Simulation summary

PBE+D3(BJ) run on TaSTe (No. 160), freestanding sheet, number of layers: 2 finished: D(E) averaged from about 0.2 eV below to about 0.2 eV above EF = 0.750 states/eV per atom
DFT (PBE) run on IrPd2NiGe2(010) surface (No. 11), 5.7 Å thick finished: D(E) averaged from about 0.2 eV below to about 0.2 eV above EF = 0.579 states/eV per atom
DFT-LDA run on TiMo (Cmmm) finished: D(E) averaged from about 0.2 eV below to about 0.2 eV above EF = 1.087 states/eV per atom, Fermi-surface average of vF = 4.847 10⁵ m/s
DFT (PBEsol) run on Nb3Au2(001) surface (No. 139), 15.1 Å thick (remark: doubtful: the k-mesh, or the interpolation on it, may be too coarse) finished: D(E) averaged from about 0.2 eV below to about 0.2 eV above EF = 0.784 states/eV per atom
DFT (PBEsol) run on CoCu(11-20) surface (No. 187), 8.6 Å thick finished: D(E) averaged from about 0.2 eV below to about 0.2 eV above EF = 1.127 states/eV per atom, largest atomic spin magnetic moment = 1.842 μB
revPBE run on ordered W0.6Mo0.4(100) surface (No. 12), 19.2 Å thick finished: D(E) averaged from about 0.2 eV below to about 0.2 eV above EF = 0.662 states/eV per atom
PBE+D3(BJ) run on Hf2TiSe6 (C2/m), sheet, 1 layer (remark: doubtful) finished: D(E) averaged from about 0.2 eV below to about 0.2 eV above EF = 0.132 states/eV per atom
DFT (PBE) run on Ta3Ge5Si (C2), (001) surface, 6.8 Å film finished: D(E) averaged from about 0.2 eV below to about 0.2 eV above EF = 0.679 states/eV per atom
r2SCAN+rVV10 run on mackinawite (FeS), freestanding sheet, 1-layer finished: D(E) averaged from about 0.2 eV below to about 0.2 eV above EF = 0.480 states/eV per atom
DFT (PBEsol) run on AuGaAl, (110)-oriented film, thickness ≈ 11 Å, In substituted for the outermost Al finished: D(E) averaged from about 0.2 eV below to about 0.2 eV above EF = 0.330 states/eV per atom
DFT (r2SCAN) run on AuCu5, (001)-oriented film, roughly 13 Å in thickness, a {111} face of the cubic parent, outermost copper substituted with nickel finished: D(E) averaged from about 0.2 eV below to about 0.2 eV above EF = 0.656 states/eV per atom, DOS spin polarization near EF = -57.22 %, largest atomic spin magnetic moment = 0.930 μB
DFT (PBEsol) run on NiSi2P3, (010)-oriented film, around 11 Å in thickness, indices relative to the ordered structure's axes finished: D(E) averaged from about 0.2 eV below to about 0.2 eV above EF = 0.437 states/eV per atom
RPBE run on HfTi2N3(001) surface (No. 71), 18.5 Å thick finished: D(E) averaged from about 0.2 eV below to about 0.2 eV above EF = 0.417 states/eV per atom
DFT (r2SCAN) run on BaAu2(11-20) surface (No. 191), 9.6 Å thick (remark: doubtful) finished: D(E) averaged from about 0.2 eV below to about 0.2 eV above EF = 0.254 states/eV per atom
DFT (PBE) run on LaSbTe (No. 129) (remark: doubtful) finished: D(E) averaged from about 0.2 eV below to about 0.2 eV above EF = 0.211 states/eV per atom
DFT (PBEsol) run on LaIrP(110) surface (No. 109), 7.3 Å thick finished: D(E) averaged from about 0.2 eV below to about 0.2 eV above EF = 0.500 states/eV per atom
DFT (PBEsol) run on PdAs2 (Pa-3), (001) surface, 12.2 Å film finished: D(E) averaged from about 0.2 eV below to about 0.2 eV above EF = 0.311 states/eV per atom
DFT (r2SCAN) run on CoPtAgAl(110) surface (No. 216), 6.4 Å thick (remark: doubtful) finished: D(E) averaged from about 0.2 eV below to about 0.2 eV above EF = 0.464 states/eV per atom, largest atomic spin magnetic moment = 1.816 μB
DFT (PBE) run on ZrN (P63/mmc), (10-10) surface, 11.0 Å film finished: D(E) averaged from about 0.2 eV below to about 0.2 eV above EF = 0.390 states/eV per atom
DFT (PBEsol) run on body-centered cubic Au(110) surface, 11.5 Å thick finished: D(E) averaged from about 0.2 eV below to about 0.2 eV above EF = 0.306 states/eV per atom
DFT (PBE) run on AlCu (No. 166) finished: D(E) averaged from about 0.2 eV below to about 0.2 eV above EF = 0.310 states/eV per atom, Fermi-surface average of vF = 9.495 10⁵ m/s
DFT (PBEsol) run on MoMn(010) surface (No. 65), 8.5 Å thick finished: D(E) averaged from about 0.2 eV below to about 0.2 eV above EF = 1.146 states/eV per atom, DOS spin polarization near EF = 23.87 %, largest atomic spin magnetic moment = 2.148 μB
r2SCAN+rVV10 run on Hf2TiN3 (Immm), (010) surface, 8.9 Å film finished: D(E) averaged from about 0.2 eV below to about 0.2 eV above EF = 0.492 states/eV per atom
DFT (r2SCAN) run on Co2AlSi2 (No. 164) finished: D(E) averaged from about 0.2 eV below to about 0.2 eV above EF = 0.294 states/eV per atom
DFT (PBE) run on Ta2C, (10-10)-oriented film, thickness ≈ 8 Å, Nb substituted for the outermost Ta finished: D(E) averaged from about 0.2 eV below to about 0.2 eV above EF = 0.776 states/eV per atom
DFT (PBEsol) run on fluorite-type PtIn2 finished: D(E) averaged from about 0.2 eV below to about 0.2 eV above EF = 0.376 states/eV per atom, Fermi-surface average of vF = 11.48 10⁵ m/s
DFT (PBE) run on PtCoSi4 (R-3m), (11-20) surface, 3.9 Å film finished: D(E) averaged from about 0.2 eV below to about 0.2 eV above EF = 0.429 states/eV per atom
DFT (PBEsol) run on TiRuGe (P4/nmm), (001) surface, 12.1 Å film finished: D(E) averaged from about 0.2 eV below to about 0.2 eV above EF = 0.472 states/eV per atom
DFT (PBEsol) run on hcp Rh(0001) surface, 15.2 Å thick finished: D(E) averaged from about 0.2 eV below to about 0.2 eV above EF = 1.763 states/eV per atom
DFT (PBE) run on TiSi (Cmmm) finished: D(E) averaged from about 0.2 eV below to about 0.2 eV above EF = 0.542 states/eV per atom
DFT (PBEsol) run on Hf2Au, (001)-oriented film, thickness ≈ 12 Å, Mn substituted for the outermost Hf finished: D(E) averaged from about 0.2 eV below to about 0.2 eV above EF = 0.734 states/eV per atom, DOS spin polarization near EF = -34.52 %, largest atomic spin magnetic moment = 4.095 μB
DFT (PBEsol) run on NbPt2 (Immm), (010) surface, 6.0 Å film finished: D(E) averaged from about 0.2 eV below to about 0.2 eV above EF = 1.174 states/eV per atom